sodium manganese trichloride (space group #148), ε_biax = -1.5% in the (11-20) plane / r2SCAN+rVV10 / largest spin moment on one atom: 4.575 μB
VNi5 (space group C2/m), +1.5% uniaxial strain along [001], other dimensions held / r²SCAN / mean distance to the nearest neighbour: 2.455 Å / shortest distance from Ni to its first shell of neighbours: 2.454 Å / longest distance from Ni to its first shell of neighbours: 2.528 Å
wurtzite beryllium monoxide, +2% strain applied along the [1-100] axis / SG4 (remark: without LO-TO splitting) / top optical phonon: 860 cm⁻¹ [measured: unstrained BeO (bromellite, P63mc): highest zone-centre phonon 1097 cm⁻¹ (Raman)]
AuBa4CuP4Pd2 (space group #44) / PBEsol+DMFT / largest lasting moment of a d shell in the paramagnet: 0.015 μB / largest instantaneous moment of a d shell: 0.635 μB / mass enhancement of the quasiparticles: 1.008
rubidium lithium gallium fluoride Rb2LiGaF6 (space group #225) / HSE06+BSE / binding energy of the lowest direct exciton: 2.060 eV / energy of the lowest bright exciton: 7.266 eV / refractive index at 589 nm with excitons: 1.550
NaLiZnGeSe4 (space group Pc) / optB88-vdW / volume: 26.0 Å³ per atom
barium iridium oxide Ba2IrO4 (space group #139), ε_biax = -0.5% in the (110) plane / HSE06 / density of states within about 0.2 eV of the Fermi level: 0.392 states/eV per atom / energy relative to the unstrained cell: 0.498 meV/atom / mean in-plane stress, positive in tension: -1.094 GPa
gallium aluminum nitride GaAl2N3 (space group #186), under 4 GPa / PBEsol / lowest optical phonon at the zone centre (negative if imaginary): 86.18 cm⁻¹ / mean lattice thermal conductivity at 300 K: 160.9 W/(m K) / lattice thermal conductivity across the c axis at 300 K: 194.8 W/(m K) / lattice thermal conductivity along the c axis at 300 K: 93.26 W/(m K) / mean lattice thermal conductivity at 300 K with a single isotope of each element: 169.0 W/(m K)